GGA-PBE predicts that trigonal Zr₃CN₂ (P3̄m1) (remark: doubtful: it includes the strain energy of another functional's geometry) has an energy of formation of -1.52 eV per atom.

GGA-PBEsol gives orthorhombic TiSiO₄ (Cmmm) (remark: doubtful) a static permittivity of 103.2. In experiments on Ti0.5Si0.5O2 (alloy), the static permittivity is 23 (sol-gel film calcined at 600 C, 0.5 kHz to 13 MHz, approximate).

PET-MAD-S 1.6 (machine-learned potential) predicts that rhombohedral Hf₂Ta₃C₅ (R3̄m) has a volume of 11.6 Å³ per atom.

PBE+rVV10L+U predicts that orthorhombic CdMnTe₂ (Cmmm) (biaxial ε∥ = +2%, (100) plane) has a net moment of 0.00 μB per atom.